At the HSE06//r2SCAN+rVV10 level, the reaction H2S(g) → S(surface) + H2(g) on S-adsorbed Ge(100) (θ = 6.3 S/nm², clean starting surface: p(2×2), buckled dimers) (1.28 nm² cell) (remark: r2SCAN+rVV10 missed its lab check on metals; a rebuilt layer, which a real surface needn't reach) shows a mean energy change of the reaction on going from zero to this coverage of -0.74 eV. According to HSE06//r2SCAN+rVV10, the reaction F(g) → F(surface) on initially bare GaAs(110), after adsorbing 5.9 F per nm² (1.35 nm² cell) (remark: r2SCAN+rVV10 missed its lab check on metals; a rebuilt layer, which a real surface needn't reach) has a mean energy change of the reaction on going from zero to this coverage of -4.23 eV. According to RPBE//r2SCAN+rVV10, the reaction N(g) → N(surface) on N/Rh(111) with 1.3 N atoms nm⁻² adsorbed on the originally clean surface (0.75 nm² cell) (remark: r2SCAN+rVV10 missed its lab check; its electronic state is in doubt; r2SCAN+rVV10's magnetism here may be an artefact) has a mean energy change of the reaction on going from zero to this coverage of -5.09 eV. At the RPA@PBEsol//r2SCAN+rVV10 level, the reaction HCl(g) → HCl(surface, split or whole) on Si(111) bearing one H per top Si atom, following adsorption of 1.7 HCl per nm² (1.15 nm² cell) (remark: r2SCAN+rVV10 missed its lab check on metals; a rebuilt layer, which a real surface needn't reach) shows a mean energy change of the reaction on going from zero to this coverage of -0.39 eV. At the r2SCAN+rVV10 level, the reaction H(surface) + 1/2 Cl2(g) → Cl(surface) + 1/2 H2(g) on 4H-SiC(000-1), with one H on each top C atom, after replacing 3.1 H per nm² by Cl (0.98 nm² cell) (remark: this method missed its lab check on metals; on the hexagonally stacked one of this polytype's two terraces) shows a mean energy change of the reaction on going from zero to this coverage of -0.25 eV. According to HSE06//r2SCAN+rVV10, the reaction NH2(surface) + 1/2 Br2(g) → Br(surface) + 1/2 N2(g) + H2(g) on β-Si3N4(10-10) with surface densities of 4.5 nm⁻² NH2 and 4.5 nm⁻² NH, following replacement of 4.5 nm⁻² NH2 with Br (1.32 nm² cell) (remark: not checked against measurements) has a mean energy change of the reaction on going from zero to this coverage of 0.59 eV. According to RPBE//r2SCAN+rVV10, the reaction 1/2 I2(g) → I(surface) on I adsorbed on clean InP(110), coverage 4.1 nm⁻² (1.47 nm² cell) (remark: r2SCAN+rVV10 missed its lab check on metals; a rebuilt layer, which a real surface needn't reach) has a mean energy change of the reaction on going from zero to this coverage of -0.90 eV and a mean energy of reaction for raising the coverage from 2.7 per nm² to this value of -0.86 eV. At the r2SCAN+rVV10 level, the reaction OH(surface) + HCl(g) → Cl(surface) + H2O(g) on OH/H2O-terminated GaN(0001) (3:1, one ligand on every top Ga) after OH-to-Cl exchange at 8.6 sites/nm² (1.05 nm² cell) (remark: not checked against measurements; a rebuilt layer, which a real surface needn't reach; the polar slab has an unscreened field; the starting surface has a lower form) shows a mean energy change of the reaction on going from zero to this coverage of -0.30 eV and a mean energy of reaction for raising the coverage from 5.7 per nm² to this value of 0.13 eV.